Computed values

vapor-phase ligand metathesis of GaH(C$_{2}$H$_{5}$)$_{2}$ with BH$_{3}$ giving GaH$_{2}$(C$_{2}$H$_{5}$) and BH$_{2}$CH$_{2}$CH$_{3}$ by ωB97X-D3(BJ) → reaction entropy at 298 K and 1 bar 30.8 J/(mol K), zero-point contribution to the reaction enthalpy 0.7 kJ/mol
the gas-phase ligand exchange MoH(O)2I + SiH4 → MoH2(O)2 + SiH3I by ωB97X-D3(BJ) → reaction entropy at 298 K and 1 bar 6.8 J/(mol K), zero-point contribution to the reaction enthalpy 0.6 kJ/mol